trigonal GaBPSb in P3m1, (0001) plane strained biaxially by +3% by PBEsol => polycrystalline shear modulus in the Voigt-Reuss-Hill approximation 60.60 GPa, modulus of elasticity (Hill average) 142.0 GPa, elastic stiffness c11 157.4 GPa, elastic stiffness c12 28.08 GPa, elastic stiffness c13 16.65 GPa